Calculated properties

- Rh in Fm-3m, cubic, free-standing 1.21 nm thick (110) film, 9 atomic layers: RPBE on rescaled r2SCAN geometries (remark: functionals differ widely on its moments) electronic density of states at the Fermi energy, N(EF) 1.73 states/(eV atom)
- F⁻ formation from gaseous AlF3 by electron-induced ion-pair dissociation, leaving AlF2⁺: CCSD(T)//ωB97X-D3(BJ) (remark: not checked against measurements) thermodynamic threshold (T = 0 K) 11.98 eV
- amorphous oxide of In and Zn in the atomic ratio 1:3, O atom (of those within 4 Å) whose 1s level changes most at an O vacancy (charge +2): r2SCAN ΔSCF (remark: not checked against measurements; a learned potential made the glass; some sites include a lasting rearrangement of the glass) O 1s XPS BE shift variability between sites (1 SD, n = 16) 0.38 eV
- Mo(110), with half a layer of O in threefold hollows (2×1), C atom (in CO; bonded to O, and to 3 Mo of the surface) of reacted tricarbonyl(2,3-dimethylbutadiene)ruthenium (split into C8H10O2Ru (on Mo and O) and CO (on Mo)), coverage 0.89 per nm²: RPBE ΔSCF on r2SCAN+rVV10 geometries (remark: not checked against measurements; other products may be lower) C 1s core-level shift (CLS), vacuum-referenced by adding the adsorbate-free surface's work function, from the C with bonded neighbors O and Ru in gaseous Ru(dmbd)(CO)3 -2.59 eV
- short-circuited Mo(110)/Hf0.5Zr0.5O2(001)/Mo(110) capacitor with a polar Pca2_1 film, 8 cation planes thick, ordered alloy, bcc Mo strained to fit the film, abrupt single-domain model, polarization counted from cubic fluorite, with 1/6 O removed for each outermost cation at its top interface, polarized toward the top interface: LDA on r2SCAN+rVV10 geometries (remark: not checked against measurements) out-of-plane internal field E_int in the film (positive if parallel to the polarization) -0.8 MV/cm
- B-doped (11-22)[1-100] symmetric tilt GB in hcp Ru, one solute atom per 0.95 nm²: DFT (r2SCAN) (remark: not checked against measurements; the host has moments that may be an artifact) ΔE_seg,FS from interstitial bulk Ru, minimum-energy site on either fracture surface, negative if bound -1.97 eV
- decomposition of adsorbed IrO(CH2CHCH2) to adsorbed IrO and adsorbed CH2CHCH2 on the Ir(111) surface: optB88-vdW//rev-vdW-DF2 (remark: the same calculation in rev-vdW-DF2 missed its lab check) Ea from the adsorbed reactant 0.43 eV
- gaseous AlOCl, name: chlorooxoaluminium: ωB97M-V//ωB97X-D3(BJ) O 2p character of the orbital vacated on vertical ionization 87 %, Al 3p character of the orbital vacated on vertical ionization 9 %, root-mean-square (RMS) radius of the orbital from which the electron is removed in vertical ionization 1.1 Å
- 4% biaxially stretched free-standing 2H-WSe2 monolayer containing one selenium monovacancy: rev-vdW-DF2 (remark: not checked against measurements) uncharged defect formation energy with solid selenium as the reservoir 3.35 eV, neutral defect formation energy (W-rich) 2.68 eV, neutral defect formation energy (Se-rich) 3.35 eV
- the gas-phase ligand exchange Si(CH3)3(N(CH3)2) + SiH2Cl2 → SiCl(CH3)3 + SiH2ClN(CH3)2: ωB97X-D3(BJ) Si-Cl distance (new bond, first product) 2.08 Å, first-product Mayer bond order for the newly created Si–Cl bond 1.09, Hirshfeld partial charge on the Si atom of the first product 0.39 e, length of the new silicon–nitrogen bond in the second reaction product 1.70 Å, BO_Mayer(Si–N) of the new bond in product 2 1.21, Hirshfeld charge on Si in the second product 0.36 e
- two-atom system of uncharged Cr and Ni in free space, lowest electronic state found, relative to the separate atoms: scalar-relativistic LDA (remark: not checked against measurements) potential energy of interaction with the atoms 0.6 Å apart 566.7 eV, potential energy of interaction with the atoms 0.7 Å apart 309.2 eV, potential energy of interaction with the atoms 0.8 Å apart 178.1 eV, potential energy of interaction with the atoms 0.9 Å apart 104.7 eV, potential energy of interaction with the atoms 1 Å apart 60.75 eV, potential energy of interaction with the atoms 1.1 Å apart 34.60 eV
- clean RuAl(110) surface, surface Al atom (bonded to 6 Ru and 2 Al, and to Si of the adsorbate; 0.2 Å above the adsorbate-free surface's top heavy atom) beside reacted SiH3(NiPr2) (split into C6H15NSi (on Al and Ru) and 2 × H (on Ru)), coverage 1.00 per nm²: RPBE ΔSCF on r2SCAN+rVV10 geometries (remark: its lab check passed, but had no case like this; other products may be lower) Al 2p3/2 CLS relative to the substrate component 0.66 eV
- gas-phase ion-pair formation e⁻ + BHEt2 → BEt2⁺ + H⁻ + e⁻: r2SCAN-D4//ωB97X-D3(BJ) (remark: not checked against measurements) thermodynamic threshold (T = 0 K) 9.48 eV
- gas-phase ion-pair formation e⁻ + EtCOMe → CH3CHC(O)CH3⁺ (rearranged) + H⁻ + e⁻, parent molecule: 2-butanone: CCSD(T)//ωB97X-D3(BJ) (remark: not checked against measurements) thermodynamic threshold (T = 0 K) 10.11 eV
- amorphous InGaZnO4, In atom (bonded to 5 O; 2.90 Å from the defect) at an O vacancy (charge 0; the missing O was bonded to 1 In, 1 Ga and 1 Zn; nearest metals In at 1.8 Å, Zn at 1.9 Å, Ga at 2.3 Å, In at 2.9 Å and In at 3.5 Å): LAK on r2SCAN geometries (remark: such values missed their lab check, which had only other elements; a learned potential made the glass) ¹¹⁵In C_Q 264 MHz
- surface step CH3CH(CH3)NC(CH3)NC(CH2)CH2* + O* → CH3CH(CH2)NC(CH3)NC(CH2)CH2* + OH* on the (111) face of copper: rev-vdW-DF2 breaking C-H bond distance at the TS 1.48 Å, H···O distance in the TS geometry (bond making) 1.21 Å, modulus of the imaginary harmonic frequency of the transition structure on a rigid slab 1434 cm^-1, net adsorbate charge at the transition state from Bader analysis -1.59 e, change in forward activation energy on including zero-point energy -0.16 eV
- loss of F⁻ from RuF6 on gas-phase electron attachment to leave neutral RuF5: PBE0-D3(BJ)//ωB97X-D3(BJ) (remark: not checked against measurements) thermodynamic threshold (T = 0 K) -1.52 eV
- amorphous MoO3 with 4.1 OH per nm² (a model of molybdenum's native oxide), reaction O-H* + Ru(C6H6)(chd) → O-Ru(C6H6)(chd·H)* (Ru(C6H6)(chd) = (benzene)(1,3-cyclohexadiene)ruthenium), 1.46 nm² cell, gas at 10 Pa: transition-state theory on optB88-vdW//r2SCAN+rVV10 (remark: r2SCAN+rVV10 missed its lab check on sticking probabilities; a lower path may exist; from a constrained structure, not a true saddle; its electronic state is in doubt; one patch of a glass that a learned potential made; with estimated vibrations) Arrhenius activation energy for reaction from the adsorbed state (250 °C) 1.53 eV, base-10 logarithm of the unimolecular rate constant from the adsorbed state in s⁻¹ at 250 °C -2.2, log10 of the back-reaction rate constant in s⁻¹ at 250 °C -1.1, log10 of the forward rate per site in s⁻¹ at 250 °C, ignoring the reverse reaction -2.2
- OH⁻ + Nb(OH)2 fragmentation channel in DEA to gaseous Nb(OH)3: CCSD(T)//ωB97X-D3(BJ) (remark: not checked against measurements; a ground state's spin is unsure) thermodynamic threshold (T = 0 K) 2.81 eV
- Ge (Fd-3m) with In on 0.781% of the Ge sites (3.4×10²⁰ cm⁻³), periodic array of neutral dopants, at the undoped r2SCAN lattice, conduction band edge taken at L: DFT (r2SCAN) (remark: the same calculation in HSE06 missed its lab check) SOC-induced change in optical effective mass (undoped host, rigid bands, same hole concentration) 18 %
- amorphous In-Ga-Zn oxide (In:Ga:Zn = 1:3:2), O atom (bonded to 2 In, 1 Ga and 1 Zn at 1.89 to 2.30 Å), defect-free, quenched sample 4: r2SCAN with semicore states (remark: such values missed their lab check; a learned potential made the glass; the sign means little, as η is near 1) C_Q(¹⁷O) -2.33 MHz
- amorphous phase of In-Ga-Zn-O with 5:1:6 cation stoichiometry, O atom (bonded to 1 In and 3 Zn; 3.91 Å from the defect) at an O vacancy holding one H (charge +1; as H on metal; the missing O was bonded to 2 In and 2 Zn; nearest metals Zn at 2.2 Å, In at 2.2 Å, Zn at 2.6 Å, Zn at 2.6 Å and In at 2.7 Å): HSE06 on r2SCAN geometries (remark: such values missed their lab check; a learned potential made the glass) C_Q(¹⁷O) 2.88 MHz
- clean Si(001) 2×1 surface, four-dimer cell, reaction AsH3(g) → AsH2* + H* (dissociative adsorption) at the two atoms of one dimer (bare Si and bare Si), 1.18 nm² cell: HSE06-D3(BJ)//r2SCAN+rVV10 (remark: not checked against measurements) E_ads before reaction (negative = bound) -1.19 eV, overall reaction energy, from the separated reactants to the product -2.61 eV
- reaction Mo(N(CH3)2)2* → Mo(CH3NCH2)(N(CH3)2)* + H* on Si-terminated Mo3Si(110): harmonic transition-state theory on optB88-vdW//rev-vdW-DF2 (remark: the same calculation in rev-vdW-DF2 missed its lab check on barriers; the barrier may be too low, as DFT didn't follow the whole path) log10 of the rate constant of the forward reaction in s⁻¹ at 200 °C 3.5, log10 of the rate constant of the forward reaction in s⁻¹ at 300 °C 5.3, log10 of the rate constant of the forward reaction in s⁻¹ at 400 °C 6.5, log10 of the backward rate constant in site⁻¹ s⁻¹ at 300 °C and unit coverages 7.0